DFT results

[DFT-r2SCAN] Na2MgSn (P63/mmc): elastic constant C11 = 71.9 GPa, elastic constant C12 = 16.1 GPa, elastic constant C13 = 6.1 GPa, elastic constant C33 = 42.6 GPa, elastic constant C44 = 15.0 GPa
[DFT-r2SCAN] SrZnSn(PO4)2 (P-1): elastic constant C11 = 94.7 GPa, elastic constant C12 = 34.4 GPa, elastic constant C13 = 27.2 GPa, elastic constant C22 = 75.0 GPa, elastic constant C23 = 27.5 GPa, elastic constant C33 = 76.1 GPa
[DFT-r2SCAN] Cu3ZnV4O14 (P1): elastic constant C44 = 45.2 GPa, elastic constant C55 = 47.0 GPa, elastic constant C66 = 29.7 GPa, elastic constant C14 = -1.4 GPa, elastic constant C15 = -9.4 GPa, elastic constant C16 = -24.4 GPa
[DFT-r2SCAN] Mn3Ni (I4/mmm): elastic constant C11 = 214 GPa, elastic constant C12 = 28.7 GPa, elastic constant C13 = 88.5 GPa, elastic constant C33 = 149 GPa, elastic constant C44 = 107 GPa, elastic constant C66 = 22.6 GPa
[r2SCAN+rVV10] La6As5Te (C2/m): elastic constant C46 = 20.3 GPa
[DFT-r2SCAN] LaNiN3 (C2/m): elastic constant C11 = 124 GPa, elastic constant C12 = 44.6 GPa, elastic constant C13 = 29.1 GPa, elastic constant C22 = 96.7 GPa, elastic constant C23 = 55.6 GPa, elastic constant C33 = 161 GPa
[DFT-r2SCAN] SrPd2P4 (Fddd): elastic constant C44 = 36.4 GPa, elastic constant C55 = 54.4 GPa, elastic constant C66 = 30.0 GPa
[DFT-r2SCAN] Nb2MnFe3 (P63/mmc): elastic constant C11 = 303 GPa, elastic constant C12 = 107 GPa, elastic constant C13 = 86.2 GPa, elastic constant C33 = 310 GPa, elastic constant C44 = 75.4 GPa